Calculated properties

triclinic C14H12CuN6O2S2 [P-1] by r2SCAN+rVV10 shifted to the HSE06 gap → direct absorption onset at α = 10 μm⁻¹ 3.78 eV